DFT results

[B2GP-PLYP-D3(BJ)//ωB97X-D3(BJ)] gas-phase dissociation Zr(NMe2)(OH)2 → Zr(OH)2 + NMe2 (remark: not checked against measurements; a ground state's spin is unsure): bond cleavage energy at 0 K = 4.14 eV
[ωB97X-D3(BJ)] gaseous MgBr(OH)⁻, doublet, anion of: bromo(hydroxo)magnesium: Hirshfeld charge on Mg = 0.01 e, Hirshfeld charge on Br = -0.53 e, charge on the hydroxy group from Hirshfeld population analysis = -0.48 e, Hirshfeld spin density on Mg = 0.90, Hirshfeld spin density on Br = 0.07, OH ligand Hirshfeld spin population = 0.04